Calculated properties

orthorhombic Pd<sub>9</sub>Si<sub>2</sub> (#62) by optB88-vdW//rev-vdW-DF2 (remark: not checked against measurements; counts from a falsely ferromagnetic state of an element) => harmonic ΔG of formation at 200 °C -0.413 eV per atom, harmonic ΔG of formation at 300 °C -0.416 eV per atom, harmonic ΔG of formation at 400 °C -0.418 eV per atom
interstitial H near the interface of SiO2 on Si(110), 3.4 Å into the Si from interface 2, bonded to 2 Si at charge +1, bonded to 1 Si at charge -1 by hybrid DFT (HSE06) (remark: one site in one model) => integrated spin density in charge state 0 1 μ_B, distance from the H atom to its nearest bonded neighbor, Si, in the 0 charge state 1.644 Å, partial charge of the hydrogen atom from intrinsic atomic orbitals, charge state 0 -0.10 e, largest Hirshfeld atomic magnetic moment, on Si, in charge state 0 0.29 μ_B